* HgIn2As2Br2 (C2), under +2.25% shear between [001] and [010]: HSE06@PBE theoretical E_g (direct) 1.968 eV
* Ti2Pt2GeSi (R3m), +2% biaxial strain in the (11-20) plane, other dimensions held: GLLB-SC theoretical E_g (direct) 1.725 eV
* zinc-blende CdSe (F-43m), -1.5% biaxial strain in the (111) plane: PBE theoretical E_g (direct) 0.577 eV; vs measured: unstrained CdSe (zincblende, F-43m): band gap = 1.7 eV (300 K)
* GeSi7 (P-43m): GW (G0W0@PBEsol) theoretical E_g (direct) 0.879 eV